formula  theory  remark  harmonic lattice specific heat C_V at 500 K [kJ/(kg K)]  harmonic lattice specific heat C_V at 600 K [kJ/(kg K)]
non-crystalline Ni0.56Ta0.28P0.16  r2SCAN  a learned potential made the glass  0.273  0.276
amorphous Sn74Zn26 oxide  r2SCAN+rVV10  a learned potential made the glass  0.462  0.476